Ge₂SSe, 2D sheet by PBE0@PBE -> ionization energy 4.8 eV
BrF₃ (Cmc2₁), biaxially strained by +1% in the (001) plane, cell otherwise fixed by r2SCAN+D3(BJ) -> hole effective mass mh* harmonically averaged over directions 2.155 m_e